Calculated properties

Compound; Case; Functional; Remark; Result
reaction [Ga(NH2OH)(H2O)5]³⁺ ⇌ [Ga(NH2OH)(OH)(H2O)4]²⁺ + H⁺ in aqueous solution; ligand, in any protonation state: hydroxylamine; ωB97M-V/C-PCM//B3LYP-D4 with no outer waters and a literature proton hydration energy; the same calculation in ωB97M-V/SMD missed its lab check; pKa at 25 °C -11.1
Si (silicon); pair made of a H interstitial and Au at a substitutional site, charge 0, Cs symmetry, atom: the defect's H, with 1 Si and 1 Au as neighbours; r2SCAN; the ground state's spin is unsure; "single-atom (Einstein) wavenumber (stiffest axis, with all other atoms held) 1563 cm-1; single-atom (Einstein) wavenumber (middle axis, with all other atoms held) 1012 cm-1; single-atom (Einstein) wavenumber (softest axis, with all other atoms held) 390 cm-1"
the gas-phase abstraction ZnCl2 + CH3 → ZnCl + CH3Cl; -; ωB97M-V//ωB97X-D3(BJ); this method missed its lab check on activation energies; activation enthalpy at 298 K (from separated reactants, doublet path) 100.7 kJ/mol
the reactant complex of the gas-phase ligand exchange MoBr4 + Al(CH3)2Cl → MoBr3Cl + Al(CH3)2Br; triplet; PW6B95-D3(BJ)//ωB97X-D3(BJ); not checked against measurements; enthalpy at 298 K relative to the separated reactants -37.5 kJ/mol
gas-phase reaction Si(iPr)Cl3 → SiCl3 + iPr; -; a collision-limit estimate on CCSD(T)//PBE0-D3(BJ); not checked against measurements; "log10 of an upper bound on the high-pressure rate constant in s⁻¹ (200 °C) -20.8; log10 of an upper bound on the high-pressure rate constant in s⁻¹ (300 °C) -13.6; log10 of an upper bound on the high-pressure rate constant in s⁻¹ (400 °C) -8.7"
a-Al2O3 slab with 7.2 surface OH per nm²; "reaction MoOF4 → MoOF3* + F* at a full inhibitor layer of acetylacetone (enol) (bound by Hacac + OH* → C5H7O2* + H2O; 3.6 per nm²), less one molecule per cell,, 1.11 nm² surface unit cell"; optB88-vdW//r2SCAN+rVV10; "not checked against measurements; in the adsorbed product the ligand only bridges to the surface; one patch of a glass that a learned potential made; the slab has a lower form"; reaction energy (from the separated reactants to the adsorbed products) -1.56 eV
free-standing (101) slab of tetragonal (P42/nmc) HfO2 with 6 cation layers; hkl for a 3.6 × 3.6 × 5.2 Å cell, adsorbate-free, 2 Hf → Al substitution + 1 O vacancy per 45 Å² cell, Al in cation layer 2 (surface = 1); r2SCAN on r2SCAN+rVV10 geometries; "not checked against measurements; the doped film is only metastable"; "solution energy (taking up corundum and giving off monoclinic HfO2) 0.540 eV per Al; change on doping in the vacuum-level step (face near the dopants minus far face) -0.84 eV"
wurtzite AlN(0001) thin film sandwiched between RuAl(110) electrodes under short-circuit conditions; 8 cation layers, CsCl-type RuAl pseudomorphic to the film, single ferroelectric domain, abrupt junctions; r2SCAN+rVV10; "not checked against measurements; the electrode is strained by up to 6.2%; an electrode reconstructed"; out-of-plane polarization in the film's middle as a share of the bulk's 101 %
am-InGaZnO4; "O atom (bonded to 3 In and 1 Ga; 3.35 Å from the defect) at an O vacancy holding two H (charge +2; as one H on metal and a hydroxyl; the missing O was bonded to 3 In and 1 Ga; nearest metals In at 2.1 Å, In at 2.2 Å, Ga at 2.3 Å, In at 2.4 Å and Ga at 3.4 Å)"; LAK on r2SCAN geometries; "such values missed their lab check; a learned potential made the glass"; quadrupole coupling C_Q of ¹⁷O -2.03 MHz
aqueous [Mg(C3H2O4)(H2O)4]; "octahedral, singlet, ligand bound by 2 carboxyl O; ligand, in any protonation state: malonate"; B3LYP-D4/C-PCM with no outer waters; -; highest harmonic wavenumber 3843 cm-1
wurtzite CoO(0001) with 5.7 bridging OH per nm² (a model of cobalt's native oxide) versus methylated amorphous SiO2 (a model of SiOCH), with 2.8 Si-CH3 and 1.4 OH per nm²; initial uptake of bis(ethylcyclopentadienyl)ruthenium with no inhibitor, precursor at 10 Pa; transition-state theory on rev-vdW-DF2//r2SCAN+rVV10 (no better than guessing on published processes); "this method missed its lab check on sticking probabilities; first steps on ideal surfaces, not a film's selectivity; one patch of a glass that a learned potential made; the slab may have a lower form; this approach missed its lab check on selectivity; this method nearly closes the oxide's gap; uptake on SiOCH may be too high; uptake on oxidised Co may be too high"; "log10 of the uptake rate on oxidised Co over that on SiOCH (250 °C) 12.7; log10 of the uptake rate on oxidised Co over that on SiOCH (350 °C) 10.3"
CaTiO3 with the perovskite structure; P-1 phase, (110) film, biaxial strain of 0%, a ≤ b in pseudocubic notation; PBEsol; the same calculation in PBEsol on the r2SCAN+rVV10 structure missed its lab check; "optical permittivity along a 6.28; optical permittivity along b 6.28; optical permittivity along c 6.28"